1. Pd7WAl16 (space group Fmmm), near pair: DFT-r2SCAN d_min(W–W) 3.319 Å
2. Hf11WO3 (space group P1), long dopant–dopant distance: DFT-PBEsol d_min(W–W) 4.945 Å
3. Sc7WSi16 (space group C2), dopant pair: middle: DFT-r2SCAN d_min(W–W) 4.767 Å
4. WAu9Sn2 (space group P1), dopant pair: middle: DFT-r2SCAN d_min(W–W) 4.047 Å